Calculated properties

Compound & System & Functional & Result \\
\hline
reactant complex (RC) of the protolysis RuO(OH)F$_{3}$(g) + H$_{2}$O(g) → RuO(OH)$_{2}$F$_{2}$(g) + HF(g) & S = 0 & ωB97X-V & sum of Hirshfeld charges on the atoms of the first reactant -0.12 e \\
pre-reactive complex for the oxidative addition reaction Ru(C$_{6}$H$_{6}$) + SiHCl$_{3}$ → RuH(SiCl$_{3}$)(C$_{6}$H$_{6}$) in the gas phase & triplet multiplicity & ωB97X-V & sum of Hirshfeld charges on the atoms of the first reactant 0.03 e; net spin population on the first reactant fragment 2.00 \\